First-principles data

Ru2NiAl3 [P4/mmm], (110) surface, 6.3 Å film by hybrid DFT (HSE06) (remark: doubtful: it includes the strain energy of another functional's geometry) -> surface energy 2.28 J/m²
CsIF [#139], (110) slab, 12.3 Å slab by PBEsol+D3 -> surface energy 0.19 J/m²
Ga3Ni2Ca2 [#12], (001) slab, 12.3 Å slab by GAM -> surface energy 1.06 J/m²
ZnRhSr [#62], (110) slab, 7.7 Å slab by optB88-vdW (remark: doubtful: it includes the strain energy of another functional's geometry) -> surface energy 1.07 J/m²